{"formula": "Si dangling bond (backed by three N) with the Si replaced by P, near the interface of Si3N4 on the polar faces of Al0.25Ga0.75N", "case": "amorphous Si3N4 on Al0.25Ga0.75N(000-1) (N face), interface no. 2, 5.1 Å from the interface into the Si3N4", "xc": "HSE06 hybrid DFT", "remark": "one site in one model; the defect moves or rebonds away from this site; this method missed its lab check", "transition level above valence band of Al0.25Ga0.75N (+2/0) [eV]": 1.30}